Calculations on Zr3P2O3 (Cmcm) with PBEsol yield an energy of formation of -2.11 eV per atom.
With rVV10, we obtain for V6IrGa (Pm-3) an energy of formation of -0.31 eV per atom.
With r2SCAN+rVV10, we obtain for ZnNi6Ta (P-6m2) an energy of formation of -0.20 eV per atom.
Calculations on ordered Zr4Al0.5In0.5 (P4/m) with HSE06 yield an energy of formation of -0.18 eV per atom.
Calculations on ordered La2S2Te0.5Se0.5 (C2/m) with HSE06 yield an energy of formation of -2.28 eV per atom.
With r2SCAN+rVV10, we obtain for Ti2PtS3Se3 (P3m1) an energy of formation of -1.12 eV per atom.
With rev-vdW-DF2, we obtain for AlPtLa2 (Amm2) (remark: doubtful: it relaxed to a cell whose proportions differ from the given one's by over 8%) an energy of formation of -0.74 eV per atom.
Calculations on MnFe2Ga3 (Cmmm) with MACE-MPA-0 (machine-learned potential) yield an energy of formation of -0.12 eV per atom.
With MACE-MPA-0 (machine-learned potential), we obtain for Ga5N3O3 (Pmm2) an energy of formation of -1.17 eV per atom.
Calculations on CuAgBa2S4 (P4/mmm) with PBEsol yield an energy of formation of -1.11 eV per atom.
With PBEsol, we obtain for ordered Cs0.2Rb0.8Cl (Immm) an energy of formation of -2.00 eV per atom.
Calculations on Pt3Ba2 (P-3m1) with HSE06 yield an energy of formation of -0.68 eV per atom.
Calculations on LaPtP (I41md) with r2SCAN+SOC yield an energy of formation of -1.54 eV per atom.
Calculations on TiNi2Cu (P4/mmm) with RPA@r2SCAN yield an energy of formation of -0.29 eV per atom.
Calculations on Au5SiP (P4/mmm) with PBEsol yield an energy of formation of 0.15 eV per atom.
With PET-OMAD-S (machine-learned potential), we obtain for Cd2Hg2Se3Te (R3m) an energy of formation of -0.33 eV per atom.
Calculations on Zr2Sn (I4/mcm) with LDA yield an energy of formation of -0.50 eV per atom.
With r2SCAN, we obtain for AlHgSCl (P3m1) (remark: doubtful: it includes the strain energy of another functional's geometry) an energy of formation of -1.08 eV per atom.
Calculations on Mg3Pd2 (P-3m1) with r2SCAN yield an energy of formation of -0.53 eV per atom.
With PET-OMAD-S (machine-learned potential), we obtain for ordered In0.5Al1.5NAs (P3m1) an energy of formation of -0.31 eV per atom.
With HSE06, we obtain for β-MoGe2 (I4/mmm) an energy of formation of -0.18 eV per atom.
With r2SCAN, we obtain for Al2Te3 (I41md) an energy of formation of -0.55 eV per atom. In experiments on Al2Te3 (phase not stated), the formation enthalpy is -78 kcal/mol, or -0.676 eV/atom (298 K, combustion microbomb calorimetry).
Calculations on Ga4N3As (Pmm2) with TPSS (remark: doubtful: it includes the strain energy of another functional's geometry) yield an energy of formation of -0.25 eV per atom.
With PBEsol, we obtain for CoSr3O6 (C2/m) an energy of formation of -1.97 eV per atom.
Calculations on PbMoSe4 (I41/a) with PBEsol yield an energy of formation of -0.20 eV per atom.
With r2SCAN+rVV10, we obtain for In3AgNi2 (Cmmm) an energy of formation of -0.13 eV per atom.
Calculations on KHBrI (Pm) with RPA@r2SCAN yield an energy of formation of -1.04 eV per atom.
Calculations on ordered Hf0.5Zr1.5Ge0.5Si0.5 (C2) with r2SCAN yield an energy of formation of -0.80 eV per atom.
Calculations on Al3B2N5 (R3m) with r2SCAN yield an energy of formation of -1.15 eV per atom.
With SCAN, we obtain for Zr3Cu2AuAl3 (P-62m) an energy of formation of -0.66 eV per atom.
Calculations on CaWSe2O2 (I41) with optB88-vdW yield an energy of formation of -1.70 eV per atom.
Calculations on ordered Ba0.5Sr0.5SO4 (R-3) with r2SCAN yield an energy of formation of -2.41 eV per atom.